Simulation summary

Task: estimate the HSEsol result for the (111) ReRb$_{2}$Cl$_{6}$ surface in Fm-3m (17.2 Å film) (remark: not the ground state; doubtful: it includes the strain energy of another functional's geometry).
Answer: E$_{surf}$ 0.1 J/m²

Task: estimate the TASK result for In$_{2}$Cs$_{4}$SeCl$_{9}$ in I4/mmm (middle pair).
Answer: M$_{tot}$ per cell 2 μB and largest single-site spin moment (m$_{max}$) 0.530 μB

Q: What does PBEsol give for N on the C site (NC) in AgNiCa$_{2}$C in P4/mmm (1 in 6)?
A: The density of states N(E) averaged over approximately E$_{F}$ ± 0.4 eV is 0.410 states/eV per atom.

Q: What does PBEsol give for a neutral native Ni interstitial (Ni$_{\mathrm{i}}$) in NiKFr$_{2}$F$_{6}$ in I4/mmm (30-atom cell) (remark: doubtful: the moment doesn't fit the electron count, so bands are partly filled on this k-mesh)?
A: The M$_{tot}$ per cell is 6.382 μB and the largest single-site spin moment (m$_{max}$) is 1.696 μB.

Q: What does SevenNet-l3i5 (machine-learned potential) give for In on the Al site (InAl) (site 4 of 4) in Al$_{4}$Ga$_{4}$As$_{7}$Sb in Cm (1 in 8)?
A: The substitution energy is 0.6 eV.

Q: What does optB88-vdW give for Cd on the Mg site (CdMg) in Pd$_{3}$La$_{2}$MgAs$_{4}$ in P-4m2 (1 in 4) (remark: doubtful: it includes the strain energy of another functional's geometry)?
A: The substitution energy is 1.0 eV.

Task: estimate the HSE06 result for TaNb2Mo3 in Pmma.
Answer: computed energy band gap 0.0 eV

Task: estimate the BEEF-vdW result for TiSn3SAsSe6 in Pm (middle pair).
Answer: density of states N(E) averaged over approximately E$_{F}$ ± 0.4 eV 0.279 states/eV per atom

Q: What does LAK give for a sheet of Sb4SSeTe4 in Cm (1 layer) (remark: doubtful)?
A: The ionisation energy is 4.8 eV.

Q: What does LDA give for the (110) AlCuIrTi surface in F-43m (10.7 Å film)?
A: The density of states N(E) averaged over approximately E$_{F}$ ± 0.2 eV is 0.722 states/eV per atom.

Task: estimate the MACE-MPA-0 (machine-learned potential) result for Th$_{2}$NSbO in I-4m2.
Answer: lowest zone-center optical phonon frequency (negative if imaginary) 82.98 cm⁻¹

Q: What does r2SCAN give for Al$_{2}$CoHf in P4/mmm?
A: The unit cell dimension a is 2.939 Å and the c-axis length is 6.905 Å.

Task: estimate the HSE06 result for the (010) La$_{3}$NPBi surface in P2$_{1}$/m (4.3 Å film).
Answer: CBM depth below vacuum 2.4 eV

Task: estimate the PBEsol result for Li on the Zn site (LiZn) (site 1 of 5) in Zn$_{5}$Mg$_{3}$Se$_{4}$Te$_{4}$ in Pm (1 in 10).
Answer: substitution energy -0.1 eV

Q: What does PBEsol give for the (100) CuPtFe surface in Imm2 (4.0 Å film)?
A: The vacuum work function is 4.8 eV.

Task: estimate the SG4 result for neutral antisite Sn on the Pd sublattice (SnPd) (11-fold site) in SnPd$_{5}$Se in P4/mmm (28-atom cell, from the pure elements) (remark: doubtful: it includes the strain energy of another functional's geometry).
Answer: formation energy E$_{f}$ 0.4 eV